Calculations on CdSiN2 (P-6m2) (on the lattice of ZnSiN2) with r²SCAN+D3(BJ) yield a density of states within about 0.2 eV of the Fermi level of 0.340 states/eV per atom and a mean Fermi velocity of 5.746 10⁵ m/s. Calculations on Mo4Ag (Fmmm) (+3% uniaxial strain along [010]) with optB88-vdW yield a density of states within about 0.2 eV of the Fermi level of 0.692 states/eV per atom. With LDA, we obtain for Cr2Se3 (R-3) (remark: doubtful) a density of states within about 0.2 eV of the Fermi level of 0.220 states/eV per atom. Calculations on ordered InTe0.5S0.5 (P4/mmm) with r2SCAN yield a density of states within about 0.2 eV of the Fermi level of 0.468 states/eV per atom. With WC, we obtain for NiCuAl2 (P2/m) (+0.5% (001) biaxial strain) a density of states within about 0.2 eV of the Fermi level of 0.364 states/eV per atom and a mean Fermi velocity of 6.663 10⁵ m/s. With r2SCAN, we obtain for AlB2-type VB2 (P6/mmm) a density of states within about 0.2 eV of the Fermi level of 0.383 states/eV per atom, a mean Fermi velocity of 5.094 10⁵ m/s, a shear modulus (Hill average) of 256.5 GPa, a Young's modulus (Hill average) of 596.8 GPa, an elastic constant C11 of 720.0 GPa and an elastic constant C12 of 122.2 GPa. As measured, VB2 (P6/mmm) has a Young's modulus of 510 GPa. Calculations on NbMoS3Se (P3m1) (at 1.5 GPa) with LDA yield a density of states within about 0.2 eV of the Fermi level of 0.443 states/eV per atom. With PBEsol, we obtain for InSbO2 (R-3m) (constrained to the InNbO2 lattice) (remark: doubtful) a density of states within about 0.2 eV of the Fermi level of 0.203 states/eV per atom and a mean Fermi velocity of 3.919 10⁵ m/s.